Calculated properties

gaseous SbH2F, name: fluorodihydridoantimony | ωB97M-V//ωB97X-D3(BJ) | Sb 5p share of the orbital emptied by vertical ionization: 53 % | Sb 5s share of the orbital emptied by vertical ionization: 17 % | H 1s share of the orbital emptied by vertical ionization: 17 % | F 2p share of the orbital emptied by vertical ionization: 10 % | root-mean-square radius of the orbital emptied by vertical ionization: 1.7 Å
gas-phase reaction Ru(CH2CHCHCH2)(CO)3 → Ru(CH2CHCHCH2)(CO)2 + CO | r²SCAN+rVV10//PBE0-D3(BJ) (remark: the same calculation in ωB97M-V missed its lab check) | reaction enthalpy at 298 K: 186.2 kJ/mol
gas-phase reaction InMe2(NCO) → InMe2 + NCO | r²SCAN-D4//PBE0-D3(BJ) (remark: not checked against measurements) | bond dissociation enthalpy at 298 K: 390.1 kJ/mol
cassiterite (SnO2), Al replacing Sn, charge +1, spin 1, about C1 symmetry, nucleus: Sn with 6 O at 2.06 to 2.09 Å, 3.68 Å from the atom with the most spin | PBEsol on HSE06 geometries (remark: not a gapped ground state in this method) | net spin on the atom (in its Voronoi cell): -0.002 electrons
SiMe3Cl adsorbed on bare α-Al2O3(0001), associative (non-dissociative) adsorption at 0.73 nm⁻² | RPA+rSE@PBEsol//r²SCAN+rVV10 (remark: not checked against measurements; at best metastable, as a reacted form is lower in r2SCAN+rVV10) | adsorption energy (negative if bound): -1.04 eV
c-BN, Cu in an interstitial position, +1 charge state, 1 × 10²⁰ defects per cm³, at 300 K within the relaxation time approximation, excluding scattering by free carriers | r²SCAN + T-matrix and Boltzmann transport (remark: this method missed its lab check on dopants that give free carriers; the defect's scattering is probably a little low; may not be converged in the phonon mesh) | phonon frequency (below which 50% of the heat is carried): 11 THz | phonon mean free path (below which 50% of the heat is carried): 75 nm
polar orthorhombic (Pca21) ZrO2, stress-free, uniform polarization reversal through the tetragonal structure | r²SCAN+rVV10 (remark: not checked against measurements) | switching barrier: 42.2 meV per formula unit
H-terminated Si(111) with one H per top-layer Si atom, etch step (*Si)3SiF + HF(g) + HF(g) → (*Si)2SiF2 + *SiH + HF(g) (HF breaking the Si-Si back bond, with a second HF as the proton's relay), surface area of 1.15 nm² per cell | r²SCAN+rVV10 | length of the new Si-F bond in the product: 1.61 Å | length of the new Si-H bond in the product: 1.50 Å
low quartz (SiO2), defect pair of F replacing O and Al replacing Si, spin-1/2 center with charge +1 and roughly C1 symmetry | r²SCAN on HSE06 geometries (remark: HSE06, which gave the structure, may spread the hole too far) | net spin on all the Al atoms: -0.01 electrons | net spin on all the F atoms: 0.00 electrons | net spin on all the O atoms: 1.04 electrons | net spin on all the Si atoms: -0.02 electrons
AlH2(CH3)(ads) → AlH(CH3)(ads) + H(ads) on CoAl(110) with mixed Al/Co termination | RPBE//rev-vdW-DF2 (remark: this method puts whole depositions too far uphill) | reaction energy (each species adsorbed separately): -0.16 eV
gas-phase dissociation Zn(O2CH)2⁻ (rearranged) → Zn(O2CH) + O2CH⁻ | ωB97M-V//ωB97X-D3(BJ) (remark: not checked against measurements) | dissociation energy at 0 K: 1.76 eV
gas-phase reaction Zn(OEt)2 → Zn(OH)(OEt) + C2H4 | PBE0-D3(BJ) (remark: not checked against measurements) | activation enthalpy at 298 K (one step): 244.1 kJ/mol | activation entropy at 298 K and 1 bar (one step): 11 J/(mol K)
hexagonal La2O3 [P-3m1, trigonal], Hf replacing La, most stable configuration of each charge state | DD-r²SCAN (remark: not checked against measurements) | lowest principal value of the elastic dipole (positive if it expands the crystal) (charge -1, Fermi level at the valence band top): -5.5 eV | middle principal value of the elastic dipole (positive if it expands the crystal) (charge -1, Fermi level at the valence band top): 0.3 eV | highest principal value of the elastic dipole (positive if it expands the crystal) (charge -1, Fermi level at the valence band top): 1.5 eV
gas-phase reaction Zr(NHiPr)(NMe2)3 → Zr(NH2)(NMe2)3 + propene | PBE0-D3(BJ) | magnitude of the transition state's imaginary frequency: 940 cm-1 | C-H distance in the transition state (breaking bond): 1.721 Å | N-C distance in the transition state (breaking bond): 1.536 Å | N-H distance in the transition state (forming bond): 1.148 Å
hafnium nitride HfN [Fm-3m, cubic], Ag diffusing by the vacancy mechanism, on the N sublattice, in a pair with one N vacancy | r²SCAN | Bader charge of Ag (in the lowest state): -1.52 e | magnetic moment of Ag (in the lowest state): 0.0 μB | relaxation volume (in the lowest state): 16.1 Å³ | shortest Ag-Hf distance (in the lowest state): 2.48 Å | shortest Ag-N distance (in the lowest state): 3.22 Å
a-InGaO (In:Ga = 3:1), 14 O atoms (those within 4 Å of the defect) at an O vacancy (charge +2; the missing O was bonded to 1 In and 2 Ga; nearest metals Ga at 2.1 Å, In at 2.3 Å, Ga at 2.8 Å, In at 3.4 Å and Ga at 3.4 Å) | r²SCAN (remark: not checked against measurements; a learned potential made the glass; includes a lasting rearrangement of the glass; without the cell's charged background, about 0.2 eV higher per unit of positive charge) | mean initial-state O 1s binding-energy shift (relative to the same atoms without the defect): 0.32 eV
fluorine–nickel neutral-atom pair in isolation, lowest state found, impact parameter b = 0, vs. Ecm | scalar-relativistic Hartree-Fock (remark: not checked against measurements) | distance of closest approach (at 1 eV): 1.401 Å | distance of closest approach (at 3 eV): 1.338 Å | distance of closest approach (at 10 eV): 1.203 Å | distance of closest approach (at 30 eV): 1.020 Å | distance of closest approach (at 100 eV): 0.781 Å | distance of closest approach (at 300 eV): 0.573 Å
Nb, substitutional Pd | RPBE (remark: the same calculation in PBEsol missed its lab check) | relaxation volume: -3.6 Å³ | slope of the formation energy with tensile biaxial strain in the (110) plane: 19 meV/% | slope of the formation energy with tensile strain under uniaxial stress along [100]: 11 meV/%
the reaction (MeCp)* + O* → cyclo[C(CH2)CHCHCHCH]* + OH* on Ir(211) | r²SCAN+rVV10//rev-vdW-DF2 (remark: the same calculation in rev-vdW-DF2 missed its lab check) | activation barrier from the separately adsorbed reactants: 1.45 eV
a (110) superlattice of rock-salt MgO and CaO, 2 and 2 cation planes in turn, stress-free, space group Pmmn | HSE06 on r²SCAN+rVV10 geometries (remark: not checked against measurements) | calculated band gap: 6.07 eV
free-standing wz-GaN(0001) (bulk space group P6_3mc, thickness of 4 cation layers), 2×2 cell, with 1 × (N³⁻ added on the positive face and N³⁻ taken off on the negative face) per 35 Å² cell | LDA on r²SCAN+rVV10 geometries (remark: not checked against measurements; unsure, as the film's gap is nearly or fully closed in r2SCAN+rVV10) | surface energy (mean of both faces): 2.83 J/m2 | energy relative to the bulk wurtzite (P63mc) phase: 774.9 meV per cation | vacuum level at the polarization's positive face minus that at its negative face: -0.76 eV
a-InZnO (In:Zn = 1:3), H atom (neighbours Zn at 1.68 Å (which has 3 O), Zn at 1.78 Å (3 O); nearest O at 2.66 and 2.71 Å; H at 1.98 Å) with the most spin in its sphere at an O vacancy holding two H (charge +1; as two H on metals; the missing O was bonded to 1 In and 3 Zn; nearest metals Zn at 1.9 Å, Zn at 2.1 Å, Zn at 2.2 Å, In at 2.4 Å and Zn at 3.0 Å) | r²SCAN (remark: a learned potential made the glass; the structure isn't a minimum in HSE06; this form is never the stable one in HSE06) | net s spin on the atom (in its PAW sphere): 0.120 electrons
gaseous TaF3⁻, anion of: tantalum trifluoride | ωB97M-V//ωB97X-D3(BJ) | ground-state spin multiplicity: 2
bare Co(0001), C atom (in C6H5S; bonded to H and 2 C, and to Co of the surface; C-C 1.43 to 1.44 Å, C-surface Co 2.04 Å; one of 2 alike) of reacted PhSH (split into C6H5S (on Co) and H (on Co)), coverage 1.19 per nm² | RPBE ΔSCF on r²SCAN+rVV10 geometries (remark: its lab check passed, but had no case like this; other products may be lower) | core-level C 1s binding energy (from the Fermi level, calibrated to one measured line): 284.32 eV
gas-phase dissociation TiEtCl → TiEt + Cl | ωB97M-V//ωB97X-D3(BJ) (remark: not checked against measurements) | bond dissociation energy at 0 K: 5.06 eV
Ga2O3 with an amorphous structure, O atom (bonded to 4 Ga; 3.80 Å from the defect) at interstitial H (charge -1; as a hydroxyl; nearest metals Ga at 2.5 Å, Ga at 2.6 Å, Ga at 2.6 Å, Ga at 2.7 Å and Ga at 3.0 Å) | r²SCAN (remark: not checked against measurements; a learned potential made the glass; metals trap two of the electrons, and in HSE06 such forms are almost never as stable as charge +1; without the cell's charged background, about 0.2 eV higher per unit of positive charge; with the core hole its sign may differ) | initial-state O 1s binding-energy shift (relative to its element's mean in the defect-free film): 0.24 eV | initial-state O 1s binding-energy shift (relative to the same atom without the defect): -0.15 eV
gaseous AlCl3, name: aluminium trichloride | ωB97M-V//ωB97X-D3(BJ) | vertical ionization energy: 11.89 eV | adiabatic ionization energy: 11.39 eV
gaseous AlH3(NHMe2), name: (dimethylamine)trihydridoaluminium | PBE0-D3(BJ)//ωB97X-D3(BJ) (remark: not checked against measurements) | vertical ionization energy: 9.59 eV | adiabatic ionization energy: 8.50 eV
reaction Al(CH3CH(CH2)CH3)* → Al* + CH3CH(CH2)CH3* on Al/Sc-terminated Al3Sc(111) precovered with 13.8 Al per nm², in-plane cell area 1.16 nm² | optB88-vdW//rev-vdW-DF2 (remark: this method puts whole depositions too far uphill) | reaction energy (each species adsorbed separately): 0.40 eV
monoclinic HfO2 [P21/c, monoclinic], Cd replacing Hf, charge -2, atom: O with 2 Hf at 1.97 to 2.05 Å and 1 Cd at 2.19 Å, 2.2 Å from the defect | HSE06 ΔSCF on r²SCAN geometries (remark: such values missed their lab check) | core-level O 1s binding-energy shift (relative to the same site in the perfect crystal): -1.01 eV | core-level O 1s binding-energy shift (relative to the mean over O's sites in the perfect crystal): -1.27 eV
t-HfO2 (P42/nmc) with 9.38% N on the anion sites and 4.69% compensating O vacancies (per O site), no applied stress or strain, modeled with a Hf32O55N6 cell | GGA-PBEsol (remark: not checked against measurements; the tetragonal cell is distorted, and is tetragonal only on average; the atoms moved further after the cell was relaxed, which leaves some stress) | shortest edge of the pseudocubic cell: 5.047 Å | middle edge of the pseudocubic cell: 5.061 Å | longest edge of the pseudocubic cell: 5.108 Å
NiAl [Pm-3m], randomly placed interstitial O atoms, 6.1 per 100 lattice sites, atoms at rest, averaged over directions | LDA + Kubo-Greenwood on PBEsol geometries (remark: not checked against measurements; not fully relaxed) | residual resistivity: 66.0 μΩ cm | residual resistivity per defect concentration: 11 μΩ cm per % of sites